Q: What does r2SCAN give for Fe on V's site in VN in P-6m2 (rich limits set by the pure elements or spontaneous vacancies, ignoring other compounds) (remark: not checked against measurements)?
A: The solution energy (V-rich, Fe from bulk Fe) is 2.93 eV and the solution energy (N-rich, Fe from bulk Fe) is 0.22 eV.

Q: What does optB86b-vdW on r2SCAN geometries give for interstitial Ge in Ni3Si in Pm-3m (remark: not checked against measurements; it pushes an atom of Si off its site)?
A: The solution energy (against bulk Ge) is 3.44 eV.

Task: estimate the DD-PBE0 on r2SCAN geometries result for Ir_i in amorphous GeSe2 (+1 charge state, Fermi level at the middle of the gap, averaged over supercells using the most stable site in each) (remark: not checked against measurements; a learned potential made the glass; the guest binds to a flaw of the glass in some cells).
Answer: solution energy (against a free Ir atom) -7.32 eV

Task: estimate the PBEsol on r2SCAN geometries result for V on Al's site in Ti2AlN in P63/mmc (remark: not checked against measurements).
Answer: solution energy (against bulk V and bulk Al) 1.52 eV

Q: What does PBEsol on r2SCAN geometries give for the La(Ir) defect in orthorhombic iridium monosilicide (IrSi) in Pnma, orthorhombic (chemical-potential range limited by precipitation of the pure elements or by vacancies forming spontaneously, without other compounds as competing phases) (remark: not checked against measurements)?
A: The solution energy (Ir-rich, La from bulk La) is 3.08 eV and the solution energy (Si-rich, La from bulk La) is 1.62 eV.

Q: What does r2SCAN give for an extra Ag atom in amorphous Ta2O5 (charge -1, Fermi level at mid-gap, mean over cells' lowest sites) (remark: not checked against measurements; a learned potential made the glass; the glass settled further in some cells; charge or spin leaves the guest in some cells)?
A: The solution energy (against bulk Ag) is 3.50 eV and the solution energy (against a free Ag atom) is 0.62 eV.

Q: What does PBEsol on r2SCAN geometries give for the In(i) defect in orthorhombic zirconium disilicide (ZrSi2) in Cmcm, orthorhombic (remark: not checked against measurements; it pushes an atom of Si off its site)?
A: The solution energy (against bulk In) is 3.79 eV.

Task: estimate the RPBE on rescaled r2SCAN geometries result for chlorine trapped by the nitrogen vacancy in tetragonal Nb4N3 in I4/mmm, tetragonal (symmetry-distinct N site of lowest energy, 6 Cl–Nb and 8 Cl–N contacts, vacancy creation included, Cl2 gas and elemental N as reservoirs) (remark: not checked against measurements).
Answer: solution energy (without zero-point energy) 4.02 eV and solution energy (with zero-point energy from r2SCAN) 4.07 eV

Q: What does r2SCAN give for the Bi(N) defect in hexagonal Ta5N6 in P6_3/mcm, hexagonal (remark: not checked against measurements; the ideal crystal is unstable in this method)?
A: The solution energy (against bulk Bi and N2) is 8.60 eV.

Q: What does r2SCAN give for the Na(Nb) defect in hexagonal niobium diboride (NbB2) in P6/mmm, hexagonal (remark: not checked against measurements; the ideal crystal is unstable in this method)?
A: The solution energy (against bulk Na and bulk Nb) is 1.62 eV.

Task: estimate the r2SCAN result for vanadium replacing W in trigonal tungsten semicarbide (W2C) in P-31m, trigonal (chemical-potential range limited by precipitation of the pure elements or by vacancies forming spontaneously, without other compounds as competing phases) (remark: not checked against measurements).
Answer: solution energy (W-rich, V from bulk V) -1.17 eV and solution energy (C-rich, V from bulk V) -1.21 eV

Task: estimate the PBEsol on r2SCAN geometries result for Nb on Al's site in ScAl in Pm-3m (remark: not checked against measurements).
Answer: solution energy (against bulk Nb and bulk Al) 0.41 eV

Task: estimate the HSE06 on r2SCAN geometries result for Ir_i in amorphous Na2Si2O5 (+1 charge state, Fermi level at the middle of the gap, averaged over supercells using the most stable site in each) (remark: not checked against measurements; a learned potential made the glass).
Answer: solution energy (against a free Ir atom) -3.46 eV

Q: What does r2SCAN give for a vanadium interstitial defect in orthorhombic dinickel silicide (Ni2Si) in Pnma, orthorhombic (remark: not checked against measurements; it pushes an atom of Ni off its site)?
A: The solution energy (against bulk V) is 3.35 eV.

Task: estimate the r2SCAN+rVV10 on rescaled r2SCAN geometries result for the S(i) defect in cubic platinum (Pt) in Fm-3m, cubic (energetically most favorable site, S supplied by H2S precursor, H2 given off) (remark: not checked against measurements; run without spin, though r2SCAN would give the crystal moments; the small cell strains the interstitial, raising its energy).
Answer: solution energy (without zero-point energy) 2.62 eV and solution energy (with zero-point energy from r2SCAN) 2.57 eV

Task: estimate the optB86b-vdW on r2SCAN geometries result for the Pd(i) defect in hexagonal tantalum disilicide (TaSi2) in P6_222, hexagonal (remark: not checked against measurements).
Answer: solution energy (against bulk Pd) 2.91 eV

Q: What does PBEsol on r2SCAN geometries give for an interstitial Pt atom in amorphous hydrogenated silicon nitride, a-SiN:H, containing 20 at.% H (+2 charge state, Fermi level at the middle of the gap, averaged over supercells using the most stable site in each) (remark: not checked against measurements; the glass is a bond-switching model; the glass settled further in some cells; charge or spin leaves the guest in some cells; an electronic state is unsure)?
A: The solution energy (against bulk Pt) is 3.27 eV and the solution energy (against a free Pt atom) is -3.14 eV.

Task: estimate the rev-vdW-DF2 on r2SCAN+rVV10 geometries result for one N2 molecule in amorphous phase of ZrSiO4 (lowest-energy site in one cell, centered 2.71 Å from the nearest atom of the pristine glass, shortest contact N–Zr 2.51 Å) (remark: not checked against measurements; a learned potential made the glass; bonds of the glass change).
Answer: solution energy (from the free gas, negative if bound) -0.18 eV

Task: estimate the PBEsol on r2SCAN geometries result for the Pd(Zr) defect in cubic zirconium monocarbide (ZrC) in Fm-3m, cubic (chemical-potential range limited by precipitation of the pure elements or by vacancies forming spontaneously, without other compounds as competing phases) (remark: not checked against measurements).
Answer: solution energy (Zr-rich, Pd from bulk Pd) 4.48 eV and solution energy (C-rich, Pd from bulk Pd) 3.51 eV

Task: estimate the optB86b-vdW on r2SCAN geometries result for the Co(Ti) defect in orthorhombic titanium disilicide (TiSi2) in Cmcm, orthorhombic (chemical-potential range limited by precipitation of the pure elements or by vacancies forming spontaneously, without other compounds as competing phases) (remark: not checked against measurements).
Answer: solution energy (Ti-rich, Co from bulk Co) 2.33 eV and solution energy (Si-rich, Co from bulk Co) 0.63 eV

Q: What does DD-PBE0 on r2SCAN geometries give for an extra nickel atom in compacted amorphous SiO2 (+3 charge state, Fermi level at the middle of the gap, averaged over supercells using the most stable site in each) (remark: not checked against measurements; the glass is a bond-switching model; charge or spin leaves the guest in some cells; an electronic state is unsure; this method may prefer other sites)?
A: The solution energy (against a free Ni atom) is 3.19 eV.

Task: estimate the PBE0-D3(BJ) on r2SCAN+rVV10 geometries result for one He atom in amorphous GeSe2 (at one cell's lowest site, centred 3.45 Å from the nearest atom of the undisturbed glass, closest contact He to Se 3.47 Å) (remark: not checked against measurements; a learned potential made the glass).
Answer: solution energy (from the free gas, negative if bound) -0.03 eV

Task: estimate the r2SCAN result for the Ga(i) defect in trigonal divanadium nitride (V2N) in P-31m, trigonal (remark: not checked against measurements).
Answer: solution energy (against bulk Ga) 4.98 eV

Task: estimate the RPBE on r2SCAN geometries result for the Ga(Al) defect in trigonal Ni2Al3 in P-3m1, trigonal (lowest-energy inequivalent site) (remark: not checked against measurements).
Answer: solution energy (against bulk Ga and bulk Al) 0.32 eV